Computed values

CoFeLaB2(100) in I-4m2 (5.4-Å-thick slab) was studied in HSE (remark: doubtful: it includes the strain energy of another functional's geometry), where its specific surface energy equals 2.56 J/m^2.

Within PET-MAD-S 1.6 (machine-learned potential), the (001) surface of Tl2TiCl2Br4 in C2/m (11.7 Å film) is found to have a specific surface energy of 0.07 J/m^2.

ZnBa2(101) in I4/mcm (11.0-Å-thick slab) was studied in LDA, where its specific surface energy equals 0.78 J/m^2.

Al5Cu2Co2Ir(010) in C2/m (6.0-Å-thick slab) was studied in GGA-PBEsol, where its specific surface energy equals 1.90 J/m^2.

The (110) surface of TiCoNiZn in F-43m (4.1 Å film) was studied in HSE (remark: doubtful: it includes the strain energy of another functional's geometry), where its specific surface energy equals 1.96 J/m^2.

Within r²SCAN, Al2CuTi3(001) in P2/m (6.8-Å-thick slab) is found to have a specific surface energy of 1.89 J/m^2.

The (010) surface of Mg3In2Ga in Cmmm (6.8 Å film) was studied in SevenNet-l3i5 (machine-learned potential), where its specific surface energy equals 0.47 J/m^2.

Within r2SCAN+rVV10, Al7La6(10-11) in R-3m (9.9-Å-thick slab) is found to have a specific surface energy of 1.18 J/m^2.